Computed values

- cadmium indium sulfide (CdIn2S4) (P-42m, #111): N12 formation energy -0.51 eV/atom
- GdPdZn2Al (Imm2): r2SCAN bulk modulus 94 GPa